* La<sub>2</sub>FeNi<sub>3</sub>As<sub>4</sub> (P-4m2, tetragonal): r2SCAN meta-GGA electronic DOS at the Fermi energy 0.53 per eV per atom
* AgTeSe<sub>2</sub> (P4/mmm, tetragonal): r2SCAN+rVV10 N(E<sub>F</sub>) including spin-orbit coupling 0.50 per eV per atom
* ordered ScGa<sub>1.5</sub>Al<sub>0.5</sub> (Fmmm, orthorhombic): r2SCAN meta-GGA mean interband ε″ (800–2500 nm) 27
* BaPt<sub>2</sub>SnBi (P2<sub>1</sub>/m, monoclinic): r2SCAN+rVV10 ε<sub>2</sub> at 0.5 eV excluding the intraband (Drude) term 43, ε<sub>2</sub> at 0.75 eV excluding the intraband (Drude) term 48, ε<sub>2</sub> at 1 eV excluding the intraband (Drude) term 40, ε<sub>2</sub> at 1.25 eV excluding the intraband (Drude) term 26, ε<sub>2</sub> at 1.5 eV excluding the intraband (Drude) term 22, ε<sub>2</sub> at 2 eV excluding the intraband (Drude) term 15
* NaBiB<sub>2</sub>O<sub>5</sub> (C2, monoclinic): r2SCAN meta-GGA ΔE<sub>f</sub> -2.1 eV/atom
* Sr<sub>2</sub>Cu<sub>5</sub>F<sub>14</sub> (C2/c, monoclinic): r2SCAN meta-GGA volume 12 Å^3/atom
* La<sub>4</sub>Co<sub>2</sub>Sn<sub>5</sub> (C2/m, monoclinic): r2SCAN meta-GGA C46 4.6 GPa
* rhombohedral Th2Fe7 (R-3m): r2SCAN meta-GGA magnitude of the spin contribution to the thorium magnetic moment in the presence of SOC 0.42 μ_B, net spin magnetisation including spin-orbit coupling 15.56 μB per formula unit